Computed values

Within DD-RSH-CAM, CdGeTeO6 (No. 149) is found to have a calculated band gap of 5.49 eV.

TaRu2In (No. 225) (on the lattice of TaRu2Al) was studied in SOGGA11, where its calculated band gap equals 0.00 eV.

Within LDA, Y3In2Ag (No. 164) is found to have a calculated band gap of 0.00 eV.

SnGeS4 (No. 82) (+3% biaxial strain in the (100) plane) was studied in PBEsol, where its calculated band gap equals 1.97 eV.

Within HISS, V2MoCr (No. 225) is found to have a calculated band gap of 0.00 eV.

wurtzite cadmium monosulfide (+1.5% biaxial strain in the (0001) plane) was studied in M06, where its calculated band gap equals 2.60 eV. When unstrained CdS (hexagonal, P63mc) is measured, the band gap is 2.42 eV.

Within HSE06, B5P3AsSb (No. 160) is found to have a calculated band gap of 0.74 eV.

AgPdH3 (No. 194) was studied in MGGAC, where its calculated band gap equals 0.00 eV.